DFT results

Cl<sub>8</sub>Na<sub>2</sub>SrTh (space group P2/m) / r²SCAN+rVV10 shifted to the HSE06 gap / refractive index for 589 nm light polarised at an angle of 38° to the a-axis: 1.66 / b-axis refractive index at 589 nm: 1.69 / RI at 589 nm (40° from the c axis): 1.70